{"formula": "dititanium trioxide", "sg": "C2/c, #15", "xc": "r2SCAN+U", "shear modulus μ [GPa]": 75, "Young's modulus E [GPa]": 200, "experiment": "Ti2O3 (α-Al2O3 type, R-3c): shear modulus 93.92 GPa (300 K, Hill average of single-crystal constants, ultrasonic pulse)"}
{"formula": "Fe₃Li₂Na₃O₁₅Ti₂Zr₂", "sg": "P321, #150", "xc": "HSE06", "highest magnetic moment on any atom [μB]": 3.80, "saturation magnetization [T]": 0.00, "magnetic energy difference ΔE = E_other − E_FM (lowest-energy other order) [meV per magnetic atom]": -231}
{"formula": "Ca₂MoO₄", "sg": "Pbca, #61", "xc": "r2SCAN+U", "magnetic moment per atom [Bohr magnetons per atom]": 0.0}
{"formula": "NbTi₂Zr", "sg": "P6/mmm, #191", "xc": "r2SCAN", "atomic volume [A^3/atom]": 19}
{"formula": "Pd3C2", "sg": "C2/m", "xc": "r2SCAN", "magnetic moment per atom [Bohr magnetons per atom]": 0.0}
{"formula": "BaZn2S3", "sg": "Pmn21", "xc": "r2SCAN", "formation energy per atom [eV/atom]": -1.3}
{"formula": "C₃Sc₄", "sg": "I4̄3d, #220", "xc": "r2SCAN", "magnetic moment per atom [Bohr magnetons per atom]": 0.0}
{"formula": "B₃₀Ba₄Li₅", "sg": "P4/m, #83", "xc": "r2SCAN", "shear modulus μ [GPa]": 138, "Young's modulus E [GPa]": 316}